First-principles data

Task: estimate the r2SCAN on r2SCAN+rVV10 geometries result for reacted MoF6 (split into F4Mo (on Hf and O) and 2 × F (on Hf)) on pristine (001) facet of m-HfO2 (coverage 0.95 per nm²) (remark: the surface is metastable, as it has a lower form; other products may be lower).
Answer: shift of the vacuum level by the adsorbate (relative to the adsorbate-free surface) 0.51 eV